DFT results

At the r²SCANh level, MgGa$_{2}$S$_{4}$ (magnesium thiogallate) (I$\bar{4}$) shows a calculated band gap of 4.03 eV.

At the the RPA on a second structure type (on r²SCAN's orbitals) level, NaCaSb (Pnma) shows a relative energy of the half-Heusler form by the RPA of 5 meV per atom and an absolute RPA energy difference from the half-Heusler form of 5 meV per atom.